Within r2SCAN, polar orthorhombic (Pca21) ZrO2 with Gd on 12.5% of the cation sites and compensating vacancies on 3.12% of the O sites ((001) film at +2% biaxial strain, one quasi-random Zr28Gd4O62 cell, single domain, axis 1 the long one and 3 along the polarization as counted from fluorite) (remark: not checked against measurements; a more distorted form of the stress-free polar phase is lower) is found to have an elastic constant C44 of 67 GPa, an elastic constant C55 of 44 GPa and an elastic constant C66 of 77 GPa.

Within PBEsol, ZrO₂ (polar orthorhombic, No. 29) doped with Y on 3.12% of cation sites and H on 1.56% of anion sites (zero stress, single Zr₃₁YO₆₃H SQS, single domain, axis 1 ∥ long axis, axis 3 ∥ P (fluorite reference)) (remark: not checked against measurements) is found to have an elastic constant C44 of 80 GPa, an elastic constant C55 of 81 GPa and an elastic constant C66 of 116 GPa.

charge-compensated Y/Ge co-doped polar orthorhombic HfO₂ (Pca2_1) with Y on 12.5% and Ge on 6.25% of cation sites and vacancies on 3.12% of O sites (zero stress, single Hf₂₆Y₄Ge₂O₆₂ SQS, single domain, axis 1 ∥ long axis, axis 3 ∥ P (fluorite reference)) was studied in r2SCAN (remark: not checked against measurements), where its elastic constant C44 equals 62 GPa, its elastic constant C55 equals 64 GPa and its elastic constant C66 equals 96 GPa.

polar orthorhombic (Pca21) HfO₂ with Sc on 3.12% of the cation sites and V on 3.12% of the cation sites (zero stress, single Hf₃₀ScVO₆₄ SQS, single domain, axis 1 ∥ long axis, axis 3 ∥ P (fluorite reference)) was studied in HSE06 (remark: not checked against measurements), where its elastic constant C44 equals 90 GPa, its elastic constant C55 equals 73 GPa and its elastic constant C66 equals 118 GPa.

Within PBEsol, polar orthorhombic (Pca21) Hf₀.₅Zr₀.₅O₂ with Ge on 6.25% of the cation sites and Ce on 6.25% of the cation sites (zero stress, single Hf₁₄Zr₁₄Ge₂Ce₂O₆₄ SQS, single domain, axis 1 ∥ long axis, axis 3 ∥ P (fluorite reference)) (remark: not checked against measurements) is found to have an elastic constant C44 of 72 GPa, an elastic constant C55 of 59 GPa and an elastic constant C66 of 97 GPa.

HfO₂ (polar orthorhombic, No. 29) doped with Y on 6.25% of cation sites and H on 3.12% of anion sites (zero stress, single Hf₃₀Y₂O₆₂H₂ SQS, single domain, axis 1 ∥ long axis, axis 3 ∥ P (fluorite reference)) was studied in LDA (remark: not checked against measurements), where its elastic constant C44 equals 92 GPa, its elastic constant C55 equals 94 GPa and its elastic constant C66 equals 133 GPa.

Within r2SCAN, polar orthorhombic (Pca21) Hf₀.₅Zr₀.₅O₂ with Ti on 12.5% of the cation sites ((111) layer strained biaxially by +2%, random alloy modelled by a single Hf₁₄Zr₁₄Ti₄O₆₄ SQS, no domain walls, long axis as 1 and polarization direction as 3, fluorite taken as the nonpolar reference) (remark: not checked against measurements) is found to have an elastic constant C44 of 75 GPa, an elastic constant C55 of 9 GPa and an elastic constant C66 of 81 GPa.